According to r2SCAN, manganese diffusion by exchange with a vacancy in Al1 Mo3 (space group Pm-3n) (Mo-site substitutional–vacancy pair, vacancy also on the Mo site) has a Bader charge of Mn (at the transition state) of -0.04 e, a magnetic moment of Mn (at the transition state) of 2.93 μB, a relaxation volume (at the transition state) of -2.2 Å³, a shortest Mn-Mo distance (at the transition state) of 2.45 Å and a shortest Mn-Al distance (at the transition state) of 2.62 Å.